Calculated properties

At the r²SCAN level, tetragonal MgLaYO₄ (I4mm) (under an applied pressure of 2 GPa) shows a volumetric change of -1.257 %.
According to PBEsol, rutile tantalum(IV) oxide (under an applied pressure of 6 GPa) has a volumetric change of -2.067 %.
At the PBE level, trigonal In₂GaAlN₄ (P3m1) (under an applied pressure of 9 GPa) shows a volumetric change of -5.374 %.
According to r²SCAN, tetragonal PbZn₂PSb (P4mm) (under an applied pressure of 4 GPa) has a volumetric change of -7.653 %.